We ran RPA@r2SCAN on F6 Na2 Te1 in P-31m, no. 162 and found that its E_f is -2.46 eV atom⁻¹.
We ran r2SCAN on ZrNbN2 in P-6 and found that its E_f is -1.50 eV atom⁻¹.
We ran BEEF-vdW on Al4 Sc1 Ta1 in F-43m, no. 216 and found that its E_f is -0.36 eV atom⁻¹.
When ordered Sc0.5Al0.5N in P4/nmm, no. 129 is calculated with PET-OMAD-S (machine-learned potential), the E_f is -1.65 eV atom⁻¹.
We ran PET-OMat-S (machine-learned potential) on Bi2 Fe1 in I4/mcm, no. 140 and found that its E_f is 0.31 eV atom⁻¹.
When HfV3C2N2 in Pmmm is calculated with PBEsol, the E_f is -0.92 eV atom⁻¹.
When C5 Ge3 Si2 Sn2 in P1, no. 1 is calculated with PBEsol, the E_f is 0.61 eV atom⁻¹.
We ran LDA on Ag1 As2 La1 Zn1 in P3m1, no. 156 and found that its E_f is -0.68 eV atom⁻¹.
When Ca1 N1 Pt1 in P4/mmm, no. 123 is calculated with r2SCAN+D3(BJ)-ATM+SOC, the E_f is -0.85 eV atom⁻¹.
When Bi1 Se3 Si1 in P-31m, no. 162 is calculated with rVV10, the E_f is -0.39 eV atom⁻¹.
When TaMoCo2 in Cmmm is calculated with r2SCAN, the E_f is 0.09 eV atom⁻¹.
We ran r2SCAN+SOC on Al2 As2 Ga1 P1 in Immm, no. 71 and found that its E_f is -0.21 eV atom⁻¹.
When CuCd2As2O8 in P-1 is calculated with r2SCAN, the E_f is -1.33 eV atom⁻¹.
When MgIn3Sc4Ni2 in Amm2 is calculated with PBEsol, the E_f is -0.36 eV atom⁻¹.
We ran HSE06 on Ba2 In1 Ni2 in R-3m, no. 166 and found that its E_f is -0.18 eV atom⁻¹.
We ran AM05 on NiZnSi in Pmmm (remark: doubtful: it includes the strain energy of another functional's geometry) and found that its E_f is -0.24 eV atom⁻¹.
When ordered Cd0.25Hg0.75SnSe in P3m1, no. 156 is calculated with PBEsol, the E_f is -0.23 eV atom⁻¹.
We ran r2SCAN on C2 Sc3 Se2 Y1 in P3m1, no. 156 and found that its E_f is -1.41 eV atom⁻¹.
We ran r2SCAN on BaCu2Ga in R-3m and found that its E_f is -0.25 eV atom⁻¹.
We ran HSE06 on Al2 Fe1 Pt1 in P4/mmm, no. 123 and found that its E_f is -0.58 eV atom⁻¹.
We ran LAK on Cu3 Rh1 Sc2 Si4 in C222, no. 21 (remark: doubtful: it includes the strain energy of another functional's geometry) and found that its E_f is -0.56 eV atom⁻¹.
When Cu1 Si2 Ta1 in P4/nmm, no. 129 is calculated with HSE06, the E_f is -0.40 eV atom⁻¹.
When In4 O8 Si1 in C2/m, no. 12 is calculated with PBEsol, the E_f is -1.73 eV atom⁻¹.
We ran OFR2 on Ag1 In1 Sn1 Zr1 in Pmmm, no. 47 and found that its E_f is -0.29 eV atom⁻¹.